Computed values

| formula | space group | theory | formation energy per atom [eV/atom] |
|---|---|---|---|
| CeNb6Cl18 | R-3 | r2SCAN+U | -1.74 |
| Au1 Ni6 W1 | P4/mmm | DFT (r2SCAN) | 0.00 |
| Co1 Pt9 Zr2 | P4/mmm | DFT (r2SCAN) | -0.78 |
| C₆H₅F₄NO₃S | P2₁/c | r2SCAN+rVV10 | -0.66 |